Calculated properties

When PbMgF4 (Cmc2_1) is calculated with r2SCAN shifted to the HSE06 gap, the RI at 589 nm (along a) is 1.68, the refractive index for 589 nm light polarised parallel to the b-axis is 1.66 and the c-axis refractive index at 589 nm is 1.69.

We ran r2SCAN shifted to the HSE06 gap on BaVS3 (Cmc2_1) and found that its RI at 589 nm (along a) is 2.81, its refractive index for 589 nm light polarised parallel to the b-axis is 3.26 and its c-axis refractive index at 589 nm is 3.62.

When Cs2MgBe2S4 (C2/m) is calculated with r2SCAN shifted to the HSE06 gap, the refractive index at 589 nm nearly normal to the ab plane is 2.13, the refractive index for 589 nm light polarised parallel to the b-axis is 2.14 and the RI at 589 nm (vibration direction 7° from a) is 2.15.

We ran r2SCAN+rVV10 shifted to the HSE06 gap on C18H16S2 (P-1) and found that its RI at 589 nm (vibration direction 27° from a) is 1.66, its refractive index at 589 nm in a direction 22° from the b axis is 2.32 and its refractive index (589 nm, 14° from c) is 2.91.

When CoFeAlSe4 (P4_122) is calculated with r2SCAN shifted to the HSE06 gap, the index of refraction at 589 nm for light polarized perpendicular to the c-axis is 3.47 and the c-axis refractive index at 589 nm is 3.63.

We ran r2SCAN shifted to the HSE06 gap with spin–orbit coupling on LuBi3O4Cl4 (Amm2) and found that its RI at 589 nm (along a) is 2.44, its refractive index for 589 nm light polarised parallel to the b-axis is 2.45 and its c-axis refractive index at 589 nm is 2.26.

When Bi3TeBr7 (P3m1) is calculated with r2SCAN shifted to the HSE06 gap with spin–orbit coupling, the index of refraction at 589 nm for light polarized perpendicular to the c-axis is 3.54 and the c-axis refractive index at 589 nm is 2.92.

When C8H7O2RbTe (P2_1/c) is calculated with r2SCAN+rVV10 shifted to the HSE06 gap, the RI at 589 nm (vibration direction 16° from a) is 1.80, the refractive index (589 nm, 10° from c) is 2.00 and the refractive index for 589 nm light polarised parallel to the b-axis is 2.20.

We ran r2SCAN shifted to the HSE06 gap on Cs2Rb4Be2O5 (C2/m) and found that its refractive index for 589 nm light polarised parallel to the b-axis is 1.77, its refractive index at 589 nm nearly normal to the ab plane is 1.78 and its RI at 589 nm (vibration direction 6° from a) is 1.80.

When K2NaScAs2 (Ibam) is calculated with r2SCAN+rVV10 shifted to the HSE06 gap, the RI at 589 nm (along a) is 2.63, the refractive index for 589 nm light polarised parallel to the b-axis is 2.64 and the c-axis refractive index at 589 nm is 3.04.

When CsInPo2 (I4/mcm) is calculated with r2SCAN+rVV10 shifted to the HSE06 gap, the index of refraction at 589 nm for light polarized perpendicular to the c-axis is 3.51 and the c-axis refractive index at 589 nm is 3.95.

We ran r2SCAN+U shifted to the HSE06 gap on Mg2VF6 (P4_2/mnm) and found that its index of refraction at 589 nm for light polarized perpendicular to the c-axis is 1.44 and its c-axis refractive index at 589 nm is 1.45.